## SiMe3(NMe2) adsorbed on fluorinated wurtzite ZnO(0001), with 5.6 bridging F per nm², intact molecule, surface coverage 0.92 nm^-2
r2SCAN+rVV10 results
remark: the slab has an unscreened polarization field; a bond of the surface opens
shortest bond length between an N atom of the adsorbate and an Zn atom of the surface: 2.13 Å
maximum change in Si–N bond length upon adsorption: 0.105 Å
maximum change in C–N bond length upon adsorption: 0.042 Å
maximum change in Si–C bond length upon adsorption: -0.018 Å